[GLLB-SC] HfZr₃O₈ (space group I-42m): CBM effective mass = 1.06 m_e
[SevenNet-l3i5 (machine-learned potential)] Ba2HfPbO6 (space group P4/mmm), +4.5% uniaxial strain along [100]: V/N = 16.0 A^3/atom